DFT results

According to DD-r2SCANH, Hf₃TiRh₄Sb₄ (space group P4̄3m) has a computed min. direct gap of 1.546 eV.